Computed values

Calculations on Cu interstitial near the amorphous HfO2/amorphous InGaZn4O7 interface (on the amorphous InGaZn4O7 side of interface 2 at 1.7 Å, 4 O neighbours in the +3 state and 3 O + 2 Zn in the +1 state) with HISS (remark: one site in one model; includes a wider rearrangement of the stack; the defect moves or rebonds away from this site; its depth differs with its charge) yield an effective correlation energy U (charge +2) of 1.96 eV. Calculations on a Ga atom (neighbours O at 1.85, 1.87, 1.89, 1.97 and 2.12 Å; nearest metal Ga at 3.00 Å; 4.21 Å from the defect) at an O vacancy with one H 2.1 Å away (charge 0; as H on metal; the missing O was bonded to 2 Ga; the metals nearest to the vacant site are Ga at 1.2 Å, Ga at 2.2 Å, Ga at 3.2 Å, Ga at 3.5 Å and Ga at 3.5 Å) in Ga2O3 in the amorphous state with DFT-r2SCAN (remark: a learned potential made the glass; this form is never the stable one in HSE06) yield a net s spin on the atom (in its PAW sphere) of 0.001 electrons, a net p spin on the atom (in its PAW sphere) of 0.001 electrons and a net d spin on the atom (in its PAW sphere) of 0.001 electrons. Calculations on the aqueous [SiO(C6H5O)(OH)2]⁻ ion (tetrahedral, singlet, ligand bound by 1 phenolic O; ligand, in any protonation state: phenolate) with ωB97M-V/SMD//B3LYP-D4 with no outer waters yield a HOMO energy of -8.511 eV, a LUMO energy (may be a diffuse state) of 0.831 eV, a continuum solvation energy of -300.8 kJ/mol and a dipole moment (about the center of mass) of 11.02 D. Calculations on the aqueous cleavage of the Si-B bond of SiH2(OH)-BH3⁻ (a cluster model of boron-doped silicon) by HF2⁻ with NH4⁺ (reactants plus 3 explicit H2O, preformed etchant complex conc. 1 M, direct non-adduct route) with ωB97M-V/C-PCM//B3LYP-D4 (remark: this method missed its lab check; the change with temperature is unreliable) yield a log10 of the Eyring rate per bond in s⁻¹ (80 °C, 1 mol/L of preassociated etchant) of -2.5.